Crystal	Functional	Interfacial energy γ [J/m2]
α-Ga2O3(0001) with a Ti2Pd3 overlayer	r2SCAN meta-GGA	-3.55
AuCu3 on α-Ga2O3(0001)	r2SCAN meta-GGA	1.41
BeTe(110) with a Mg overlayer	r2SCAN meta-GGA	-0.20
c-BN(110) with a CuGa2 overlayer	r2SCAN meta-GGA	3.61